[LAK + Landauer transport] NiAl (CsCl structure) Σ3 (112)[1-10] STGB containing Mo substituted for Al, solute coverage 4.98 atoms/nm² (remark: the same calculation in r2SCAN missed its lab check on pure metals' clean boundaries; may not be converged): ΔRA relative to the clean boundary = 0.978 fΩ m², AR = 1.28 fΩ m², average reflection probability R = 57.3 %, Landauer conductance per unit area = 0.4461 ×10¹⁵ S/m²
[r²SCAN + Landauer transport] titanium-containing [1-10] symmetric tilt boundary Σ11(113) in bcc molybdenum, dopant on Mo site, 1.01 dopant atoms/nm² (remark: this method missed its lab check on pure metals' clean boundaries; may not be converged): ΔRA relative to the clean boundary = -0.004 fΩ m², AR = 0.854 fΩ m², average reflection probability R = 51.0 %, Landauer conductance per unit area = 0.5973 ×10¹⁵ S/m²
[PBEsol + Landauer transport] Ag at the Σ7 (111) twist grain boundary in fcc Cu, dopant on Cu site, 2.58 dopant atoms/nm² (remark: the same calculation in r2SCAN missed its lab check on pure metals' clean boundaries; the solute changed the boundary's structure; may not be converged): ΔRA relative to the clean boundary = 0.016 fΩ m², AR = 0.122 fΩ m², average reflection probability R = 12.0 %, Landauer conductance per unit area = 0.9808 ×10¹⁵ S/m²
[r²SCAN + Landauer transport] C at the 22° (10 -9 -1 7)/(5 -11 6 7) asymmetric GB in hcp Ru, lowest arrangement found, 1.69 solute atoms per nm² (remark: this method missed its lab check on pure metals' clean boundaries; the solute changed the boundary's structure): ΔRA relative to the clean boundary = -0.019 fΩ m², AR = 0.643 fΩ m², average probability that an electron coming from the (10 -9 -1 7) grain is reflected = 50.0 %, average probability that an electron coming from the (5 -11 6 7) grain is reflected = 51.1 %, Landauer conductance per unit area = 0.7861 ×10¹⁵ S/m²
[LAK + Landauer transport] Sc substituting for Al at the asymmetric 35.4° grain boundary (1 -4 1)/(-11 -4 5) (Σ27) in L12 Al3Sc, 3.76 antisite defects per nm², lowest-energy structure found (remark: the same calculation in r2SCAN missed its lab check on pure metals' clean boundaries; includes any change in the boundary's own structure): ΔRA relative to the clean boundary = 0.3 fΩ m²
[LAK + Landauer transport] Ru at the Σ11 (113) symmetric tilt boundary about [1-10] in fcc Rh, dopant on Rh site, 8.35 dopant atoms/nm² (remark: the same calculation in r2SCAN missed its lab check on pure metals' clean boundaries; the solute hardly binds there; the solute's site lies off the boundary plane; may not be converged): ΔRA relative to the clean boundary = 0.088 fΩ m², AR = 0.274 fΩ m², average reflection probability R = 39.5 %, Landauer conductance per unit area = 1.442 ×10¹⁵ S/m²
[LAK + Landauer transport] Al substituting for Co at the Σ11 (113)[1-10] symmetric tilt grain boundary in fluorite CoSi2, solute coverage 2.13 atoms/nm² (remark: the same calculation in r2SCAN missed its lab check on pure metals' clean boundaries; may not be converged): ΔRA relative to the clean boundary = 0.37 fΩ m², AR = 2.43 fΩ m², average reflection probability R = 65.9 %, Landauer conductance per unit area = 0.2713 ×10¹⁵ S/m²
[PBEsol + Landauer transport] Al substituting for Ni at the (101) twin boundary in MnP-type NiSi, 0.99 solute atoms per nm² (remark: the same calculation in r2SCAN missed its lab check on pure metals' clean boundaries; a lower structure may exist; may not be converged): ΔRA relative to the clean boundary = -0.17 fΩ m², AR = 1.43 fΩ m², average reflection probability R = 47.5 %, Landauer conductance per unit area = 0.3316 ×10¹⁵ S/m²
[PBEsol with spin–orbit coupling + Landauer transport] F at the symmetric Σ5 (310)[001] tilt GB in W (bcc), interstitial solute, areal density 6.3 nm⁻² (remark: the same calculation in r2SCAN missed its lab check on pure metals' clean boundaries; the solute changed the boundary's structure; may not be converged): ΔRA relative to the clean boundary = 0.44 fΩ m², AR = 1.68 fΩ m², average reflection probability R = 57.5 %, Landauer conductance per unit area = 0.3421 ×10¹⁵ S/m²
[r²SCAN + Landauer transport] S on Ti sites of the (113) twin boundary in the C54 polymorph of TiSi2, 1.4 solutes/nm², a < b < c setting (remark: this method missed its lab check on pure metals' clean boundaries; may not be converged): ΔRA relative to the clean boundary = 0.52 fΩ m², AR = 2.19 fΩ m², average reflection probability R = 56.9 %, Landauer conductance per unit area = 0.2593 ×10¹⁵ S/m²
[LAK + Landauer transport] S occupying Ru sites at a symmetric tilt boundary in CsCl-type RuAl (Σ = 5, boundary plane (210), tilt axis [001]), solute coverage 2.51 atoms/nm² (remark: the same calculation in r2SCAN missed its lab check on pure metals' clean boundaries; may not be converged): ΔRA relative to the clean boundary = 0.15 fΩ m², AR = 2.10 fΩ m², average reflection probability R = 73.6 %, Landauer conductance per unit area = 0.3513 ×10¹⁵ S/m²
[LAK + Landauer transport] P substituting for Cu at the (112)[1-10] symmetric tilt grain boundary in θ-CuAl2, solute coverage 1.21 atoms/nm² (remark: the same calculation in r2SCAN missed its lab check on pure metals' clean boundaries; may include another fault beside the boundary; a lower structure may exist; may not be converged): ΔRA relative to the clean boundary = 0.149 fΩ m², AR = 0.762 fΩ m², average reflection probability R = 42.6 %, Landauer conductance per unit area = 0.5592 ×10¹⁵ S/m²
[r²SCAN + Landauer transport] B at the Σ11 (113) symmetric tilt boundary about [1-10] in fcc Ir, interstitial solute, areal density 8.16 nm⁻² (remark: this method missed its lab check on pure metals' clean boundaries; may not be converged): ΔRA relative to the clean boundary = 0.149 fΩ m², AR = 0.433 fΩ m², average reflection probability R = 46.9 %, Landauer conductance per unit area = 1.082 ×10¹⁵ S/m²